magnetite (ferroferric oxide); GGA-PBE; electronic density of states near the Fermi level (within about 0.4 eV): 0.468 states/eV per atom; spin polarization around the Fermi energy: -77.81 %; largest atomic spin magnetic moment: 3.436 μ_B; vs lab value: ordered moment = 4 μB (powder, for Fe, 298 K, A (tetrahedral) site, room temperature uncertain)
ordered Hf0.25Zr0.5Ti0.25O2 (Cm); PW91; theoretical band gap: 2.86 eV
SrFeNO2 (P4/mmm); GGA-PBE; electronic density of states near the Fermi level (within about 0.2 eV): 0.442 states/eV per atom; spin polarization around the Fermi energy: -2.58 %; largest atomic spin magnetic moment: 2.142 μ_B
delta-tungsten mononitride, ε_biax = +2% in the (0001) plane; LDA; lowest zone-centre optic mode frequency (negative when imaginary): 467.6 cm^-1
AlB7N8 (P-6m2); PBE+D3(BJ); cell volume per atom: 9.9 Å3/atom
Ga4AlAs5 (R3m); GGA-PBE; cell volume per atom: 23.7 Å3/atom
Cd6TeS2Se3 (C2); PET-OMAD-S (machine-learned potential); B0: 52 GPa
Ag2CuSn (P3m1); MACE-MPA-0 (machine-learned potential); G_Hill: 13.47 GPa; polycrystalline Young's modulus (Hill): 37.86 GPa; elastic constant C11: 78.71 GPa; elastic constant C12: 58.50 GPa; elastic constant C13: 57.08 GPa; elastic constant C33: 101.0 GPa